First-principles data

Within r²SCAN, a neutral Au-on-Ge antisite (next to 2 Au and 1 Ge) in Ba4Au5Ge3 (Cm) (36-atom cell) is found to have a mean radial shift ⟨Δr⟩ of the defect's first neighbours (negative if inward) of 0.223 Å and a maximum displacement of a host atom from its unrelaxed position of 0.268 Å.

Within GGA-PBEsol, a neutral O vacancy (next to 1 Nb and 1 Sc) in Ba3ScNb2O9 (P-3m1) (30-atom cell) is found to have a mean radial shift ⟨Δr⟩ of the defect's first neighbours (negative if inward) of 0.078 Å and a maximum displacement of a host atom from its unrelaxed position of 0.091 Å.